Calculated properties

## PtF6(g) + (3/2) Si2H6(g) = Pt(s) + 3 SiF2(g) + (9/2) H2(g)
RPBE//rev-vdW-DF2 results
remark: this method missed its lab check, putting depositions too far uphill
electronic reaction energy: -11.41 eV
reaction free energy with each gas at 1 bar (200 °C): -14.82 eV
reaction free energy with each gas at 1 bar (300 °C): -15.46 eV
reaction free energy with each gas at 1 bar (400 °C): -16.11 eV

## the reaction 1/2 [ScI3]2(g) + 6 SiH2I2(g) → ScSi(s) + 5 SiHI3(g) + 7/2 H2(g)
r2SCAN+rVV10//rev-vdW-DF2 results
remark: this method missed its lab check, putting depositions too far uphill
electronic reaction energy: 1.25 eV
reaction free energy with each gas at 1 bar (200 °C): 0.40 eV
reaction free energy with each gas at 1 bar (300 °C): 0.25 eV
reaction free energy with each gas at 1 bar (400 °C): 0.08 eV

## reaction Cu(P(CH3)3)(acac)(g) + 1/2 [Al(N(CH3)2)3]2(g) → Cu(s) + Al(N(CH3)2)2(acac)(g) + P(CH3)3(g) + CH3NCH2(g) + 1/2 H2(g), acac: acetylacetonate
r2SCAN+rVV10//rev-vdW-DF2 results
remark: this method missed its lab check, putting depositions too far uphill
electronic reaction energy: 0.31 eV
reaction free energy with each gas at 1 bar (200 °C): -1.38 eV
reaction free energy with each gas at 1 bar (300 °C): -1.68 eV
reaction free energy with each gas at 1 bar (400 °C): -1.98 eV

## reaction Rh(hfac)(CO)2(g) + 3 NH3(g) → Rh(s) + 3 HCN(g) + 4 CO(g) + 1/2 H2(g) + 6 HF(g), hfac: hexafluoroacetylacetonate
r2SCAN+rVV10//rev-vdW-DF2 results
remark: this method missed its lab check, putting depositions too far uphill
electronic reaction energy: 7.62 eV
reaction free energy with each gas at 1 bar (200 °C): -0.16 eV
reaction free energy with each gas at 1 bar (300 °C): -1.60 eV
reaction free energy with each gas at 1 bar (400 °C): -3.04 eV

## reaction of W(C6H6)2 gas with 6 O2 gas to form solid tungsten, 12 CO(g) and 6 H2(g)
r2SCAN+rVV10//rev-vdW-DF2 results
remark: this method missed its lab check, putting depositions too far uphill
electronic reaction energy: -10.08 eV
reaction free energy with each gas at 1 bar (200 °C): -19.58 eV
reaction free energy with each gas at 1 bar (300 °C): -21.24 eV
reaction free energy with each gas at 1 bar (400 °C): -22.90 eV

## the reaction Ni(CH2CHCH2)Cp(g) + 8 H2O2(g) → Ni(s) + 8 CO2(g) + 13 H2(g)
optB88-vdW//rev-vdW-DF2 results
remark: this method missed its lab check, putting depositions too far uphill
electronic reaction energy: -21.99 eV
reaction free energy with each gas at 1 bar (200 °C): -30.91 eV
reaction free energy with each gas at 1 bar (300 °C): -32.27 eV
reaction free energy with each gas at 1 bar (400 °C): -33.66 eV

## Ru(CH2CHCHCH2)(CO)3 (g) + 4 HCHO (g) = Ru (s) + 2 C2H2 (g) + 7 CO (g) + 5 H2 (g)
r2SCAN+rVV10//rev-vdW-DF2 results
remark: this method missed its lab check, putting depositions too far uphill
electronic reaction energy: 9.34 eV
reaction free energy with each gas at 1 bar (200 °C): 2.25 eV
reaction free energy with each gas at 1 bar (300 °C): 1.02 eV
reaction free energy with each gas at 1 bar (400 °C): -0.21 eV

## the reaction Co(iPr-dad)2(g) + 2 SiH3CH3(g) → CoSi2(s) + 2 CH3CCH(g) + 4 C2H4(g) + 4 HCN(g) + 8 H2(g), iPr-dad: 1,4-diisopropyl-1,4-diazabutadiene
optB88-vdW//rev-vdW-DF2 results
remark: this method missed its lab check, putting depositions too far uphill
electronic reaction energy: 13.61 eV
reaction free energy with each gas at 1 bar (200 °C): 1.27 eV
reaction free energy with each gas at 1 bar (300 °C): -0.90 eV
reaction free energy with each gas at 1 bar (400 °C): -3.07 eV

## reaction MoF5(g) + 17/12 Si3H8(g) → MoSi2(s) + 1/4 SiF4(g) + 2 SiF2(g) + 17/3 H2(g)
optB88-vdW//rev-vdW-DF2 results
remark: this method missed its lab check, putting depositions too far uphill
electronic reaction energy: -4.35 eV
reaction free energy with each gas at 1 bar (200 °C): -7.36 eV
reaction free energy with each gas at 1 bar (300 °C): -7.92 eV
reaction free energy with each gas at 1 bar (400 °C): -8.49 eV

## reaction Ti(N(CH3)2)2Cl2(g) + 8 SiH2I2(g) → TiSi2(s) + 4 SiI4(g) + 2 CH3NCH2(g) + 2 SiH3Cl(g) + 6 H2(g)
r2SCAN+rVV10//rev-vdW-DF2 results
remark: this method missed its lab check, putting depositions too far uphill
electronic reaction energy: 3.27 eV
reaction free energy with each gas at 1 bar (200 °C): 0.58 eV
reaction free energy with each gas at 1 bar (300 °C): 0.13 eV
reaction free energy with each gas at 1 bar (400 °C): -0.34 eV

## reaction 2 MoOCl4(g) + 3 SiH4(g) → Mo(s) + MoO2Cl2(g) + 3 SiCl2(g) + 6 H2(g)
rev-vdW-DF2 results
remark: this method missed its lab check, putting depositions too far uphill
electronic reaction energy: 0.49 eV
reaction free energy with each gas at 1 bar (200 °C): -3.05 eV
reaction free energy with each gas at 1 bar (300 °C): -3.72 eV
reaction free energy with each gas at 1 bar (400 °C): -4.40 eV